DFT results

Calculations on C at the (11$\bar{2}$1)[1$\bar{1}$00] symmetric tilt grain boundary of hcp Ru (substituting for Ru 1.5 Å from the boundary plane, one solute atom per 0.84 nm²) with r2SCAN (remark: this method missed its lab check; the solute relaxes over 1 Å off that site) yield an impurity segregation energy, bulk Ru interstitial site as zero (negative = exothermic segregation) of 0.94 eV.

Calculations on O at the coincidence interface of Ru(0001) with Ti-terminated TiN(111) (most stable interstitial site, one solute atom per 1.01 nm², matched at 16:13 surface cells, rotated by 13.9°, TiN strained by 0.3% and 0.3%) with r2SCAN (remark: not checked against measurements; an idealized interface, with no sites tried inside the TiN) yield an impurity segregation energy, bulk Ru interstitial site as zero (negative = exothermic segregation) of -3.74 eV.